Co2HgCuS4 [P2/m] / DFT-LDA (remark: doubtful: it includes the strain energy of another functional's geometry) / energy of mixing from HgCoS2 and CuCoS2 in the R-3m structure 16.07 meV/atom
Co4Hg3CuS8 [R-3m] / r²SCAN (remark: doubtful: the cell and its end members may not have kept one structure) / energy of mixing from HgCoS2 and CuCoS2 in the R-3m structure 25.52 meV/atom
Co4HgCu3S8 [R-3m] / HSE (remark: doubtful: it includes the strain energy of another functional's geometry) / energy of mixing from HgCoS2 and CuCoS2 in the R-3m structure 29.30 meV/atom